Ni₂O₃ [Ia3̄] was studied in r2SCAN+U, where its log moment slope with log volume equals 1.56 and its hydrostatic bulk modulus equals 187 GPa.
Within r²SCAN, Ba2ThO4 [Pbam] is found to have an energy of formation of -3.40 eV/atom.
Within r²SCAN, ScZn₂In [Cmcm] is found to have a volume of 18.2 Å³/atom.
Within r2SCAN+rVV10, YZnInTe3 [Pnma] is found to have an energy above hull of 36 meV/atom, a cohesive energy of 3.61 eV/atom, a density of 5.85 g/cm³ and a formation energy with spin-orbit coupling of -0.907 eV/atom.
TiCu₇Al₅ [Imm2] was studied in r²SCAN, where its absorption of a small sphere in water (400 to 700 nm) equals 14 μm²/μm³ and its absorption of a small sphere in water (700 to 1350 nm) equals 4.5 μm²/μm³.
RbPO₂F₂ [Pnma] was studied in r²SCAN, where its nearest neighbours (P–O) equals 1.48 Å, its nearest neighbours (P–F) equals 1.58 Å and its nearest neighbours (Rb–O) equals 2.89 Å.
Within r2SCAN+rVV10, AgGa₄Se₇ [Pmn2₁] is found to have a mean Bader basin volume (Ag) of 26.0 Å³, a mean Bader basin volume (Ga) of 14.4 Å³ and a mean Bader basin volume (Se) of 32.1 Å³.
NbPt₆Ga [P4/mmm] was studied in r²SCAN, where its volume equals 15.3 Å³/atom.
SrCaN [P2₁/m] was studied in r2SCAN+rVV10, where its absorption of a small sphere in water (400 to 700 nm) equals 11 μm²/μm³ and its absorption of a small sphere in water (700 to 1350 nm) equals 16 μm²/μm³.
Within r2SCAN+U, ZnInTiF6 [C2/c] is found to have a volume of 16.6 Å³/atom.
Mg4RuIrSn2 [P-6m2] was studied in r²SCAN, where its volume equals 19.2 Å³/atom.
Ba₄AgGa₃ [Pmm2] was studied in r²SCAN, where its plasma frequency equals 2.39 eV, its rms Fermi velocity equals 2.89 ×10⁵ m/s, its resistivity times mean free path equals 26.8 ×10⁻¹⁶ Ω m², its lowest plasma frequency equals 1.37 eV, its highest plasma frequency equals 3.26 eV and its resistivity times mean free path along best axis equals 15.3 ×10⁻¹⁶ Ω m².